Mg2YSi2 (P2/m) was studied in mBEEF, where its density of states within about 0.4 eV of the Fermi level equals 0.299 states/eV per atom. Within r²SCAN, the neutral Sc_Ca defect in CaScAu4Al2 (R-3m) (32-atom cell) is found to have a density of states within about 0.4 eV of the Fermi level of 0.388 states/eV per atom. Within HSE06, the neutral V_Mg defect in Mg2Pt9Sb (P4/mmm) (24-atom cell) is found to have a density of states within about 0.4 eV of the Fermi level of 0.523 states/eV per atom. Within HSE06, Ti5Pd (P4/mmm) is found to have a density of states within about 0.4 eV of the Fermi level of 0.806 states/eV per atom. Within HSE06, BaZn2Sb2 (I4/mmm) is found to have a density of states within about 0.4 eV of the Fermi level of 0.090 states/eV per atom. The Rh_Si defect in tantalum disilicide (P3_112) (1 in 18) was studied in r²SCAN, where its density of states within about 0.4 eV of the Fermi level equals 0.337 states/eV per atom. Within r²SCAN-L, the neutral V_Pt defect in Hf2Pt3Ni3 (P6_3/mmc) (48-atom cell) is found to have a density of states within about 0.4 eV of the Fermi level of 0.237 states/eV per atom. Within rev-vdW-DF2, the neutral V_Sb defect (site 3 of 3) in La2MnRh3Sb4 (P-4m2) (30-atom cell) is found to have a density of states within about 0.4 eV of the Fermi level of 0.614 states/eV per atom, a spin polarisation near the Fermi level of -1.66 %, a net spin moment of the cell of 11.3 μB and a largest spin moment on one atom of 3.529 μB. A neutral Si vacancy (site 3 of 3) in Mn3Fe8Si5 (Pm-3m) (32-atom cell) was studied in optPBE-vdW, where its density of states within about 0.4 eV of the Fermi level equals 0.684 states/eV per atom, its spin polarisation near the Fermi level equals 66.01 %, its net spin moment of the cell equals 14.02 μB and its largest spin moment on one atom equals 2.347 μB. Within rMS-RPBEl, the neutral V_Ta defect (site 1 of 2) in Ta2NbWSi8 (P2/m) (24-atom cell) is found to have a density of states within about 0.4 eV of the Fermi level of 0.324 states/eV per atom. Within PBEsol, ZrNbCN (P3m1) is found to have a density of states within about 0.4 eV of the Fermi level of 0.288 states/eV per atom. Within PBEsol, Mn7As3P (Amm2) is found to have a density of states within about 0.4 eV of the Fermi level of 0.820 states/eV per atom, a spin polarisation near the Fermi level of -18.10 %, a largest spin moment on one atom of 3.452 μB and an energy of mixing from Mn7P4 and Mn7As4 in the P-6m2 structure of 21.9 meV/atom. The Fe_Cu defect (site 1 of 2) in RhCu3 (I4/mmm) (1 in 24) was studied in PBEsol, where its density of states within about 0.4 eV of the Fermi level equals 0.801 states/eV per atom, its spin polarisation near the Fermi level equals -9.85 %, its net spin moment of the cell equals 4.868 μB and its largest spin moment on one atom equals 3.027 μB. The neutral Ca_i defect in Ca2CuN2 (I4/mmm) (25-atom cell) was studied in r²SCAN (remark: doubtful: the average over energy may be far from the value at the Fermi level itself, and can even change the other way), where its density of states within about 0.4 eV of the Fermi level equals 0.558 states/eV per atom. MgPd2Cu (I4/mmm) was studied in r²SCAN, where its density of states within about 0.4 eV of the Fermi level equals 0.229 states/eV per atom. Within r²SCAN-L, the neutral v_W defect (site 3 of 3) in V3W3N4 (P4mm) (40-atom cell) is found to have a density of states within about 0.4 eV of the Fermi level of 0.510 states/eV per atom.